Computed values

When the ligand transfer F* + SiBr4 → Br* + SiFBr3, which hands Br to a top Al atom (originally bonded to 2 O and 2 F) on non-crystalline Al2O3 with 7.2 F atoms per square nanometre (1.11 nm² surface cell) is calculated with r²SCAN+rVV10 (remark: one patch of a glass that a learned potential made; the surface is metastable, as it has a lower form), the Br-Al separation at the saddle point (bond formed in the reaction) is 2.59 angstrom, the Si-F separation at the saddle point (bond formed in the reaction) is 2.23 angstrom, the silicon-bromine distance in the transition-state geometry, for the bond that breaks is 2.31 angstrom, the fluorine-aluminum distance in the transition-state geometry, for the bond that breaks is 1.74 angstrom and the lower bound on the imaginary frequency of the transition state is 65 1/cm.